Computed values

Task: estimate the DD-PBE0 on HSE06 geometries result for the Ag_Si defect in elemental silicon (Si) (charge -1, spin 1, about C3v symmetry, nucleus: Ag with 4 Si at 2.41 to 2.46 Å, part of the defect and with the most spin) (remark: the ground state is unsure).
Answer: Voronoi atomic spin population ρ 0.304 electrons